* orthorhombic Al2SSe (Pmn21), (100) slab, film thickness 11.2 Å: LDA electron affinity 4.30 eV
* monoclinic SSe3W2 (Cm), sheet, 2L: HSE06@PBE electron affinity 3.36 eV